First-principles data

Q: What does DFT-PBEsol give for a neutral boron-on-iron antisite defect (B_Fe) in FeAl2B2 in P4/mbm (simulation box of 40 atoms) (remark: doubtful)?
A: The net spin magnetization integrated over the cell is 1.824 Bohr magnetons.

Q: What does HSE06@PBE give for a (010)-oriented surface of KO3I in P2_1/m (12.7 Å thick layer)?
A: The ionization potential is 7.0 eV.

Q: What does DFT-PBEsol give for a (001)-oriented surface of ScPdGa in Pnma (3.7 Å thick layer)?
A: The near-Fermi-level density of states (DOS, window half-width ≈ 0.2 eV) is 1.218 states/eV per atom.

Task: estimate the rev-vdW-DF2 result for TaSn3SSe7 in Pm.
Answer: near-Fermi-level density of states (DOS, window half-width ≈ 0.4 eV) 0.213 states/eV per atom

Q: What does hybrid DFT (HSE06) give for Ba5Sb4 in Cmce?
A: The average volume per atom is 41 Å³ per atom.

Q: What does DFT (r2SCAN) give for a neutral zinc vacancy defect (Vac_Zn) in Zr2ZnN in P6_3/mmc (simulation box of 32 atoms)?
A: The average outward movement of the atoms coordinating the defect site is -0.018 angstrom and the maximum host-atom displacement is 0.129 angstrom.

Q: What does optB88-vdW give for a substitutional zirconium impurity at the palladium site (Zr_Pd) in kotulskite (PdTe) in P6_3/mmc (substitution level 1/16) (remark: doubtful: it includes the strain energy of another functional's geometry)?
A: The substitution energy E_sub is -0.9 eV.

Q: What does DFT-PBEsol give for a substitutional zinc impurity at the niobium site (Zn_Nb) in wolframite-type ScNbO4 (substitution level 1/4)?
A: The net spin magnetization integrated over the cell is 3 Bohr magnetons and the max. atomic spin moment m_s is 0.511 Bohr magnetons.

Q: What does hybrid DFT (HSE06) give for SrLaFeSnO6 in Pc (remark: not the ground state)?
A: The computed largest E_g near the Fermi energy is 3.265 eV, the computed occupied-unoccupied gap is 3.265 eV and the max. atomic spin moment m_s is 4.178 Bohr magnetons.

Task: estimate the DFT (r2SCAN) result for a (010)-oriented surface of NbMo5 in C2/m (8.9 Å thick layer).
Answer: mean distance to the closest neighbouring atom 2.660 angstrom, distance between the top and bottom atomic planes of the slab 6.810 angstrom and shortest interatomic distance 2.643 angstrom

Q: What does r2SCAN+SOC give for TiPtSi in P63mc?
A: The near-Fermi-level density of states (DOS, window half-width ≈ 0.4 eV) is 0.394 states/eV per atom.

Q: What does MACE-MPA-0 (machine-learned potential) give for La2Co2BC3 in P1?
A: The polycrystalline shear wave velocity is 3.111 km s⁻¹ and the θ_D from elastic constants is 432.0 K.

Q: What does DFT (r2SCAN) give for a neutral carbon-on-silicon antisite defect (C_Si) in Sc3SiC in Pm-3m (35-atom supercell, elemental reference states)?
A: The E_form is 4.0 eV.

Q: What does DFT (LDA) give for a substitutional arsenic impurity at the sulfur site (As_S) (next to 3 Cd and 1 Mg) in MgCdSSe in Pm (substitution level 1/8)?
A: The computed largest E_g near the Fermi energy is 1.077 eV and the computed occupied-unoccupied gap is 0.000 eV.

Q: What does DFT (r2SCAN) give for a substitutional zinc impurity at the sodium site (Zn_Na) (site 1 of 2) in weberite Na2NiGaF7 (substitution level 1/8) (remark: not the ground state; doubtful: the result may have an error that comes from the set-up or the analysis)?
A: The mean dopant-site bond length (CN = 8) is 2.413 angstrom.

Q: What does HISS give for a substitutional hafnium impurity at the ruthenium site (Hf_Ru) (site 1 of 2) in nine-layer rhombohedral BaRuO3 (substitution level 1/6)?
A: The near-Fermi-level density of states (DOS, window half-width ≈ 0.4 eV) is 0.233 states/eV per atom.

Q: What does DFT (r2SCAN) give for Ni substituting for Co (6-fold site) in Zr4Co7Ge6 in Im-3m (1 in 14)?
A: The near-Fermi-level density of states (DOS, window half-width ≈ 0.4 eV) is 0.549 states/eV per atom.

Task: estimate the TASK result for a neutral silicon vacancy defect (Vac_Si) (next to 3 Hf and 3 Mo) in Hf3MoC2Si2 in P3m1 (simulation box of 32 atoms).
Answer: near-Fermi-level density of states (DOS, window half-width ≈ 0.4 eV) 0.324 states/eV per atom

Task: estimate the hybrid DFT (HSE06) result for a thin film exposing the (110) face of MgCu2In (thickness ≈ 11 Å, Au substituted for the outermost Cu).
Answer: near-Fermi-level density of states (DOS, window half-width ≈ 0.2 eV) 0.263 states/eV per atom

Task: estimate the hybrid DFT (HSE06) result for a substitutional tin impurity at the silicon site (Sn_Si) in Rb2SiS3 in C2/m (substitution level 1/6).
Answer: cell parameter a 13.63 angstrom, length of lattice vector b 6.947 angstrom, cell length c 9.817 angstrom, mean dopant-site bond length (CN = 4) 2.390 angstrom and relative variation of the volume per atom 2.124 %

Task: estimate the DFT (r2SCAN) result for MoFe2Co2 in P-1.
Answer: isotropic aggregate V_P 5.994 km s⁻¹, polycrystalline shear wave velocity 3.169 km s⁻¹ and θ_D from elastic constants 457.5 K

Task: estimate the PET-OMat-S (machine-learned potential) result for MgYAu2 in P4/mmm (remark: without LO-TO splitting).
Answer: top zone-centre optical mode 216 cm^-1

Task: estimate the r2SCAN+rVV10 result for a (001)-oriented surface of Zr2NiGe2 in C2/m (8.5 Å thick layer).
Answer: E_vac − E_F 3.8 eV

Task: estimate the hybrid DFT (HSE06) result for In3Ga3P4As2 in Pmm2.
Answer: computed largest E_g near the Fermi energy 1.295 eV and computed occupied-unoccupied gap 1.295 eV